hybrid DFT (HSE06) predicts that Hg3BeTe4 [#121] has a theoretical E_gap of 0.8 eV.
hybrid DFT (HSE06) predicts that ZnMnFe4O8 [#216] has a theoretical E_gap of 2.0 eV.
hybrid DFT (HSE06) predicts that Zn2InPN4 [I-4] has a theoretical E_gap of 2.8 eV.
HSEsol predicts that Mg15HgSn16As16P16 [#5] has a theoretical E_gap of 1.6 eV.
DFT (r2SCAN) predicts that NaCaBN2 [#119] has a theoretical E_gap of 2.1 eV.
r2SCANh gives Ca8Zn7BeO16 [#8] a theoretical E_gap of 3.9 eV.
hybrid DFT (HSE06) gives CaCu2S2 [#164] a theoretical E_gap of 2.4 eV.
r2SCAN+U gives Cr7(PO4)6 [#2] a theoretical E_gap of 0.7 eV.
r2SCAN+rVV10 gives LaCoSi3 [#107] a theoretical E_gap of 0.0 eV.
DFT (r2SCAN) predicts that Pb15Zr16OsO48 [#1] has a theoretical E_gap of 1.0 eV.
DFT (r2SCAN) predicts that LuAsO4 [I41/amd] has a theoretical E_gap of 4.7 eV.
DD-r2SCANH with spin-orbit coupling predicts that SrTiSi2O7 [#63] has a theoretical E_gap of 7.7 eV.
hybrid DFT (HSE06) gives BaSn3O4 [P-62c] a theoretical E_gap of 2.6 eV.
r2SCAN+rVV10 predicts that Gd2NBr2 [#164] has a theoretical E_gap of 0.0 eV.
hybrid DFT (HSE06) gives LiTaTeO6 [#113] a theoretical E_gap of 3.7 eV.
hybrid DFT (HSE06) predicts that Mg3ZnTe4 [I-42m] has a theoretical E_gap of 2.9 eV.